Al,F-codoped polar orthorhombic ZrO$_2$ (Pca2₁) with Al on 12.5% of cation sites and F on 6.25% of anion sites (0 GPa, Zr$_{28}$Al$_4$O$_{60}$F$_4$ quasirandom supercell, single configuration) was studied in r²SCAN+rVV10 (remark: not checked against measurements; the polar phase is strongly distorted; a more distorted form of the stress-free polar phase is lower; uncertain, as one strain is very soft), where its Hill bulk modulus equals 176 GPa and its Hill shear modulus equals 69 GPa. polar orthorhombic (Pca21) Hf$_{0.5}$Zr$_{0.5}$O$_2$ with Sb on 18.8% of the cation sites and compensating vacancies on 4.69% of the O sites (0 GPa, Hf$_{13}$Zr$_{13}$Sb$_6$O$_{61}$ quasirandom supercell, single configuration) was studied in r²SCAN (remark: not checked against measurements; uncertain, as one strain is very soft), where its Hill bulk modulus equals 152 GPa and its Hill shear modulus equals 79 GPa. Within r²SCAN+rVV10, tetragonal (P42/nmc) ZrO2 with Ni on 3.12% of the cation sites and compensating vacancies on 1.56% of the O sites (stress-free, one quasi-random Zr31NiO63 cell) (remark: not checked against measurements) is found to have a Hill bulk modulus of 185 GPa and a Hill shear modulus of 67 GPa. polar orthorhombic (Pca21) HfO2 with La on 6.25% of the cation sites and compensating vacancies on 1.56% of the O sites (stress-free, one quasi-random Hf30La2O63 cell) was studied in GGA-PBEsol (remark: not checked against measurements), where its Hill bulk modulus equals 203 GPa and its Hill shear modulus equals 101 GPa. Mg-doped monoclinic Hf$_{0.5}$Zr$_{0.5}$O$_2$ (P21/c) with Mg on 6.25% of cation sites and charge-compensating vacancies on 3.12% of O sites (0 GPa, Hf$_{15}$Zr$_{15}$Mg$_2$O$_{62}$ quasirandom supercell, single configuration) was studied in r²SCAN+rVV10 (remark: not checked against measurements), where its Hill bulk modulus equals 203 GPa and its Hill shear modulus equals 94 GPa. Within GGA-PBEsol, polar orthorhombic (Pca21) HfO2 with Y on 3.12% of the cation sites and Nb on 3.12% of the cation sites (stress-free, one quasi-random Hf30YNbO64 cell) (remark: not checked against measurements) is found to have a Hill bulk modulus of 216 GPa and a Hill shear modulus of 111 GPa. tetragonal (P42/nmc) ZrO2 with Si on 12.5% of the cation sites, with the dopants filling adjacent cation planes in turn, normal to the polar phase's b axis (stress-free, Zr28Si4O64 cell) was studied in r²SCAN+rVV10 (remark: not checked against measurements), where its Hill bulk modulus equals 210 GPa and its Hill shear modulus equals 65 GPa. polar orthorhombic (Pca21) ZrO2 with Ce on 12.5% of the cation sites, with the dopants filling adjacent cation planes in turn, normal to the polar phase's b axis (stress-free, Zr28Ce4O64 cell) was studied in LDA (remark: not checked against measurements), where its Hill bulk modulus equals 227 GPa and its Hill shear modulus equals 99 GPa.